First-principles data

According to G0W0@ωB97X-D3(BJ)//ωB97X-D3(BJ), gaseous Hdmae (name: 2-dimethylaminoethanol) has an ionization energy of occupied level 1, counted from the highest, degenerate levels grouped of 9.1 eV, an ionization energy of occupied level 2, counted from the highest, degenerate levels grouped of 10.5 eV, an ionization energy of occupied level 3, counted from the highest, degenerate levels grouped of 12.0 eV, an ionization energy of occupied level 4, counted from the highest, degenerate levels grouped of 12.9 eV, an ionization energy of occupied level 5, counted from the highest, degenerate levels grouped of 13.2 eV and an ionization energy of occupied level 6, counted from the highest, degenerate levels grouped of 13.5 eV.